According to r2SCAN+SOC, ScPdNS (P4/mmm) (fixed ScNiNS cell) has a density of states within about 0.2 eV of the Fermi level of 0.231 states/eV per atom.